bare CoSi2(111), ending in a Si-Co-Si trilayer, C atom (in C4CoO4; bonded to O and Co, and to Co of the surface) of reacted Co2(CO)8 (split into 2 × C4CoO4 (on Co and Si)), coverage 0.91 per nm²
functional: RPBE ΔSCF on r2SCAN+rVV10 geometries
remark: not checked against measurements; other products may be lower
ΔBE(C 1s) vs. C bonded to O and Co in Co<sub>2</sub>(CO)<sub>8</sub>(g), bare-surface work function added: -2.52 eV

Si<sub>0.5</sub>Ge<sub>0.5</sub>(100) (2×1) reconstruction with one H on each atom of the dimers, etch step (*Si)GeF3 + HF(g) → *SiH + GeF4(g) (HF breaking the last Ge-Si back bond; once the site has reacted with 2 HF), site with one Ge atom initially bonded to three F (1.72, 1.74, 1.74 Å) and one Si (2.39 Å), 1.22 nm² surface cell
functional: transition-state theory on HSE06-D3(BJ)//r2SCAN+rVV10
remark: r2SCAN+rVV10 missed its lab check on barriers; a lower path may exist; one random arrangement of the alloy
log10 of the gas-surface reaction rate per open site in s⁻¹ at 1 Torr and 25 °C, gas phase as the initial state: -27.5
log10 of the gas-surface reaction rate per open site in s⁻¹ at 1 Torr and 250 °C, gas phase as the initial state: -14.6
log10 of the gas-surface reaction rate per open site in s⁻¹ at 1 Torr and 600 °C, gas phase as the initial state: -7.6
log10 k<sub>ads</sub>→TS (s⁻¹) at 25 °C, adsorbed state as reactant: -22.9
log10 k<sub>ads</sub>→TS (s⁻¹) at 250 °C, adsorbed state as reactant: -7.9
log10 k<sub>ads</sub>→TS (s⁻¹) at 600 °C, adsorbed state as reactant: 0.1

OH-terminated amorphous SiO<sub>2</sub> (4.1 OH nm⁻²), MoO2Cl2 adsorbed on a full inhibitor layer of butyltrihydroxysilane (bound by Si(nBu)(OH)3 + H* → SiC4H11O2* + H2O; 2.8 per nm²), A = 1.45 nm², P = 10 Pa
functional: transition-state theory on ωB97M-V//r2SCAN+rVV10
remark: not checked against measurements; one patch of a glass that a learned potential made; the slab has a lower form; with estimated vibrations
log10 of the fractional coverage of physisorbed or chemisorbed intact molecules in equilibrium with the gas at 400 °C, not counting reactions: -6.0

gas-phase dissociative ionization e⁻ + ZrMeCl2 → ZrMeCl⁺ + Cl + 2 e⁻
functional: B2GP-PLYP-D3(BJ)//ωB97X-D3(BJ)
remark: not checked against measurements
thermochemical threshold at 0 K: 12.05 eV

amorphous Ga-Zn oxide (Ga:Zn = 1:1), Ga atom (bonded to 4 O; 3.68 Å from the defect) at an O vacancy (charge +2; the missing O was bonded to 1 Ga and 2 Zn; nearest metals Ga at 1.8 Å, Zn at 2.1 Å, Zn at 2.2 Å, Ga at 3.2 Å and Zn at 3.5 Å)
functional: DFT-r2SCAN
remark: such values missed their lab check; a learned potential made the glass
⁷¹Ga NMR quadrupolar coupling parameter C_Q: -20.9 MHz
asymmetry parameter η of the electric field gradient tensor: 0.71

amorphous InGaZnO4 (cooled at 270 K/ps), O atom (bonded to 3 In and 1 Zn; 3.55 Å from the defect) at an O vacancy holding two H (charge +2; as one H on metal and a hydroxyl; the missing O was bonded to 2 In and 2 Zn; nearest metals Zn at 1.7 Å, Zn at 1.9 Å, In at 2.9 Å, In at 3.4 Å and Ga at 3.5 Å)
functional: HSE06 on r2SCAN geometries
remark: such values missed their lab check; a learned potential made the glass; includes a lasting rearrangement of the glass
C_Q(¹⁷O): 3.71 MHz

Co + Au system (two neutral atoms in free space), lowest electronic state found, unrestricted calculation
functional: scalar-relativistic MP2
remark: unlike r2SCAN's
excess of α over β electrons at an interatomic distance of 1 Å: 0.00
excess of α over β electrons at an interatomic distance of 1.1 Å: 4
excess of α over β electrons at an interatomic distance of 1.2 Å: 0.00
excess of α over β electrons at an interatomic distance of 1.4 Å: 4

Si(100)-(2×1), with one F on each dimer atom, etch step (*Si)2(*SiF)SiF + F2(g) → (*Si)(*SiF)SiF2 + *SiF (F2 breaking the Si-Si back bond; doped with As; As in place of a subsurface Si, two bonds from the site), 1.18 nm² cell
functional: RPBE//r2SCAN+rVV10
remark: not checked against measurements; a state is metallic, and so sensitive to the k-mesh; for very heavy doping, and the dopant's effect is uncertain by about 0.1 eV
product energy relative to the separated reactants: -6.04 eV

CH<sub>2</sub>CH surface species on C54-TiSi<sub>2</sub>(131) with Si and Ti in the outermost layer (axis lengths a < b < c)
functional: RPBE//rev-vdW-DF2
remark: the same calculation in rev-vdW-DF2 missed its lab check
E<sub>f</sub> (vs. CH<sub>4</sub>(g), H<sub>2</sub>(g)): 2.04 eV

HfZrO4 (space group Pc), Al on Zr's site next to C on O's site, polar orthorhombic phase, Hf and Zr in alternate (001) planes, charge +3, on the O site with 2 Zr at 2.04 to 2.16 Å and 1 Hf at 2.13 Å
functional: DFT-r2SCAN
remark: such values missed their lab check
initial-state shift in O 1s core-electron binding energy (ΔCEBE) from its perfect-crystal value, for a single atom 1.9 Å from the defect center: 2.77 eV
initial-state shift in O 1s core-electron binding energy (ΔCEBE) from its perfect-crystal value, for a single atom 2.0 Å from the defect center: 2.33 eV
initial-state shift in O 1s core-electron binding energy (ΔCEBE) from its perfect-crystal value, for a single atom 2.3 Å from the defect center: 0.34 eV
mean initial-state O 1s binding energy shift of 2 atoms at 2.4 Å from the defect centre, relative to the pristine crystal: 0.31 eV
initial-state shift in O 1s core-electron binding energy (ΔCEBE) from its perfect-crystal value, for a single atom 2.6 Å from the defect center: 0.52 eV
initial-state shift in O 1s core-electron binding energy (ΔCEBE) from its perfect-crystal value, for a single atom 2.9 Å from the defect center: 0.59 eV

monoclinic HfO2 (space group P21/c), Ag on Hf's site, net spin 1 μB at charge +2 and 0 μB at charge +1, in a metastable form at charge +1
functional: DFT-HSE06
remark: from an extrapolated curve; such values missed their lab check
Franck–Condon energy E<sub>FC</sub> in final charge state +2, from the ground-state geometry of initial charge state +1: 0.95 eV
Huang–Rhys factor in charge state +2, starting from the geometry of charge state +1: 28

H + Ca system (two neutral atoms in free space), lowest electronic state found, relative to the separated-atom limit
functional: scalar-relativistic Hartree-Fock
remark: not checked against measurements
E<sub>int</sub> at R = 0.6 Å: 44.10 eV
E<sub>int</sub> at R = 0.7 Å: 28.16 eV
E<sub>int</sub> at R = 0.8 Å: 19.04 eV
E<sub>int</sub> at R = 0.9 Å: 13.25 eV
E<sub>int</sub> at R = 1 Å: 9.222 eV
E<sub>int</sub> at R = 1.1 Å: 6.274 eV

a-In–Ga–Zn–O with cation ratio In:Ga:Zn = 1:1:2, O atom (neighbours Ga at 1.82 Å (which has 4 O), Zn at 1.92 Å (4 O), Zn at 1.95 Å (3 O); 3.47 Å from the defect) at an O vacancy (charge 0; the missing O was bonded to 2 In and 2 Zn; nearest metals Zn at 1.7 Å, In at 2.2 Å, In at 2.6 Å, Zn at 3.0 Å and Ga at 3.1 Å), 1 eV smearing, energy calibration from the experimental ZnO peak position
functional: r2SCAN with half a core hole
remark: such values missed their lab check; a learned potential made the glass
rising-edge energy at 0.25 Mb in the O K-edge absorption spectrum: 532.14 eV
absorption-weighted mean photon energy ⟨E⟩ at the O K edge from 528 to 548 eV: 539.11 eV
O K-edge XAS peak position (1st of 2 peaks): 537.5 eV
position of the 2nd of 2 oxygen K-edge absorption peaks: 545.8 eV

adsorbed O atom on PtSi(011) with Si termination, axes b < a < c, the most weakly bound atom of an adsorbed layer of 10.1 O atoms/nm² (8 per cell), with the others left on the surface, most stable site
functional: rev-vdW-DF2
remark: metastable, as a structure with a displaced host atom lies over 1 eV lower
signed vertical distance of O above the clean slab's top atoms: 1.14 angstrom
nearest-neighbor O–Si distance: 1.58 angstrom
distance d_O–O to the nearest neighbouring O of the overlayer: 2.79 angstrom
net charge on oxygen (Bader partitioning): -1.28 e

the gas-phase dissociative electron attachment e⁻ + PMe2(SMe) → PMe2 + SMe⁻
functional: r2SCAN-D4//ωB97X-D3(BJ)
remark: not checked against measurements
thermochemical threshold at 0 K: 1.00 eV

the reaction CCHCHCC* → CHCC* + CHC* on Al/Co-terminated CoAl(110)
functional: rev-vdW-DF2
remark: not checked against measurements
reaction energy for separately adsorbed reactants and products: 1.02 eV

a-In–Ga–Zn–O with cation ratio In:Ga:Zn = 2:3:1, O atom (neighbours Ga at 1.85 Å (which has 4 O), Ga at 2.01 Å (5 O), In at 2.15 Å (6 O); 2.48 Å from the defect) at an O vacancy holding one H (charge 0; as H on metal; the missing O was bonded to 1 In and 2 Ga; nearest metals In at 1.8 Å, Ga at 1.9 Å, Ga at 2.4 Å, Zn at 2.8 Å and In at 3.0 Å)
functional: LAK on r2SCAN geometries
remark: not checked against measurements; a learned potential made the glass; this form is never the stable one in HSE06
¹⁷O Fermi contact term: -24.6 MHz
principal ¹⁷O HFCC (smallest in magnitude): -17.2 MHz
intermediate-magnitude principal component of the oxygen-17 hyperfine interaction: -17.8 MHz
¹⁷O hyperfine principal value (largest in magnitude): -38.7 MHz

Li-Rh-In compound LiRhIn<sub>2</sub> (space group Fm-3m), r2SCAN-relaxed structure
functional: LAK
ρ₀ × λ, isotropic constant electron mean free path: 9.51 ×10⁻¹⁶ Ω m²

Ta (space group Im-3m), freestanding [100]-oriented nanowire, 1.06 nm in diameter,, 16-atom repeat unit
functional: PBEsol on rescaled r2SCAN geometries
remark: run without spin, though it may be magnetic
density of states at the Fermi level: 1.38 states/(eV atom)

CCCHCHCC + O → CCCHCCC + OH reaction with all species adsorbed on Mo(321)
functional: harmonic transition-state theory on optB88-vdW//rev-vdW-DF2
remark: the same calculation in rev-vdW-DF2 missed its lab check on barriers; a much lower path may exist
log₁₀(k<sub>1</sub>/s⁻¹), forward step, per site with θ = 1 for each adsorbed reactant, T = 200 °C: -9.0
log₁₀(k<sub>1</sub>/s⁻¹), forward step, per site with θ = 1 for each adsorbed reactant, T = 300 °C: -5.2
log₁₀(k<sub>1</sub>/s⁻¹), forward step, per site with θ = 1 for each adsorbed reactant, T = 400 °C: -2.5
log₁₀(k_−1/s⁻¹), reverse step, per site with θ = 1 for each reacting adsorbate, T = 300 °C: 2.0

the reaction Al(CH3CH(CH2)CH3)3I* → Al(CH3CH(CH2)CH3)3* + I* on Al-terminated Al3Ta(110)
functional: rev-vdW-DF2
remark: this method puts whole depositions too far uphill
reaction energy for separately adsorbed reactants and products: -0.07 eV

gas-phase dissociative ionization e⁻ + ZnMe2(NHMe2) → ZnMe2 + HNMe2⁺ + 2 e⁻
functional: r2SCAN-D4//ωB97X-D3(BJ)
remark: not checked against measurements
thermochemical threshold at 0 K: 8.35 eV

the gas-phase protolysis Cu(Me-amd) + N2H4 → Cu(NH2NH) + HMe-amd, HMe-amd: N,N'-dimethylacetamidine, Me-amd: N,N'-dimethylacetamidinate
functional: CCSD(T)//ωB97X-D3(BJ)
remark: the same calculation in ωB97M-V missed its lab check on transition metals' reaction enthalpies
enthalpy of reaction at 298 K: 79.4 kJ/mol

interstitial hydrogen in amorphous indium zinc oxide (In:Zn = 1:1), site mean, E<sub>F</sub> set to the CBM, μ = ½E(H<sub>2</sub>)
functional: HISS
remark: a learned potential made the glass; not checked against measurements; some of its traps are shallow in r2SCAN, and may ionise in a larger cell
formation energy in charge state -1: 0.55 eV
DFE in charge state -1 (hydride only in charge state -1): 0.99 eV

Ti-Pt compound TiPt<sub>8</sub> (space group I4/mmm)
functional: PBEsol + Boltzmann transport
remark: the same calculation in r2SCAN missed its lab check
electron mean free path in the a direction at 295 K, as the ρλ product over the electron-phonon resistivity: 6.81 nm
electron mean free path λ along c at 295 K, from the ρλ product and the phonon-limited resistivity: 6.85 nm
electron mean free path along [100], weighted by contribution to the current, at 295 K: 8.44 nm
current-weighted electron MFP along c at 295 K: 8.40 nm

bare tungsten(110), reaction SiH3(NSi2H6) → SiH2(NSi2H6)* + H* at a full inhibitor layer of (dimethylamino)trimethylsilane (bound by SiMe3(NMe2) → SiC5H14N* + ½ H2; 2.0 per nm²), less one molecule per cell,, 1.48 nm² of surface per supercell
functional: rev-vdW-DF2//r2SCAN+rVV10
remark: not checked against measurements
transition-state level, with the zero of energy at the separated reactants: -5.95 eV
activation barrier from the adsorbed state: 0.06 eV
ΔE‡ shift of the TS level by the inhibitor (inhibited − uninhibited, best site on each): 0.04 eV
reaction energy from the separated reactants to the adsorbed products: -6.32 eV

gas-phase reaction AsMe2Et → AsMe2 + Et
functional: a collision-limit estimate on CCSD(T)//PBE0-D3(BJ)
remark: not checked against measurements
log10 of an upper bound on the high-pressure rate constant in s⁻¹ at 200 °C: -9.4
log10 of an upper bound on the high-pressure rate constant in s⁻¹ at 300 °C: -4.4
log10 of an upper bound on the high-pressure rate constant in s⁻¹ at 400 °C: -0.9

Ru(0001) with 1 ML of H in fcc sites, C atom (bonded to 3 H and C) of intact adsorbed BuNH2, θ = 0.99 nm⁻²
functional: r2SCAN ΔSCF on r2SCAN+rVV10 geometries
remark: not checked against measurements; the hole is probably overscreened in this small cell
core-level C 1s binding-energy shift (relative to C bonded to 3 H and C in gaseous BuNH2, after adding the adsorbate-free surface's work function): -0.59 eV
final-state (screening) part of the C 1s shift (relative to C bonded to 3 H and C in gaseous BuNH2, after adding the adsorbate-free surface's work function): -1.43 eV

Os (space group P6<sub>3</sub>/mmc), freestanding [10-10]-oriented nanowire, 0.87 nm in diameter,, longitudinal transport at 300 K, 20 atoms per period
functional: DFT-r2SCAN
remark: not checked against measurements; magnetic here, unlike the bulk, perhaps spuriously; functionals differ widely on its moments
conductance in the ballistic limit: 5.24 G₀
Sharvin conductance per unit area: 0.686 ×10¹⁵ S/m²
area-normalized ballistic conductance relative to bulk: 0.610
fraction of bulk conductivity at the same constant scattering time: 0.211
fraction of the ballistic conductance carried by the more conductive spin channel: 50 %

an isolated pair of neutral Ne and Tl atoms, lowest electronic state found, spin-unrestricted
functional: scalar-relativistic r2SCAN
total spin squared ⟨S²⟩ at an interatomic distance of 1.2 Å: 0.76
total spin squared ⟨S²⟩ at an interatomic distance of 1.3 Å: 0.76
total spin squared ⟨S²⟩ at an interatomic distance of 1.4 Å: 0.76
total spin squared ⟨S²⟩ at an interatomic distance of 1.5 Å: 0.76
total spin squared ⟨S²⟩ at an interatomic distance of 1.6 Å: 0.75
total spin squared ⟨S²⟩ at an interatomic distance of 1.8 Å: 0.75

NH3 adsorbed on Cu(111)
functional: detailed balance with unit sticking on optB88-vdW//rev-vdW-DF2
remark: the same calculation in rev-vdW-DF2 missed its lab check on binding energies
log₁₀ of the desorption rate coefficient in s⁻¹ at 200 °C: 8.6
log₁₀ of the desorption rate coefficient in s⁻¹ at 300 °C: 9.6
log₁₀ of the desorption rate coefficient in s⁻¹ at 400 °C: 10.4

the gas-phase dissociation SiMe3Cl⁺ → SiMe2Cl + CH3⁺
functional: ωB97M-V//ωB97X-D3(BJ)
remark: not checked against measurements
energy change on dissociation at 0 K: 4.00 eV